First-principles data

InAlS3 (space group Cm), sheet, 2 layers by PBE+D3(BJ) → cleaving energy 0.32 J m-2
Sn4Ge4Se7Te (space group Pm, no. 6), neutral tin vacancy (VSn) (site 4 of 4), 32-atom supercell by rVV10 → mean outward NN displacement Δr around the defect 0.435 Å, maximum host-atom displacement 1.037 Å
Hf5CN4 (space group R-3m, no. 166) by PBE → density of electronic states g(E) within roughly 0.4 eV on either side of the Fermi level 0.277 states/eV per atom
Al4TeSe2S (space group P3m1, no. 156), substitutional iodine impurity at the selenium site (ISe) (site 2 of 2), 1-in-8 replacement by PBE+D3 (remark: doubtful: the moment doesn't fit the electron count, so bands are partly filled on this k-mesh) → total spin moment ms of the cell 0.778 μ_B, maximum site-projected spin moment 0.036 μ_B